crystal	space group	theory	remark	energy relative to the composition-weighted average of Na2CdI4 and Li2CdI4 in their Cmmm forms [meV atom⁻¹]
monoclinic NaLiCdI4	P2/m	hybrid DFT (HSE06)	doubtful: it includes the strain energy of another functional's geometry	-0.601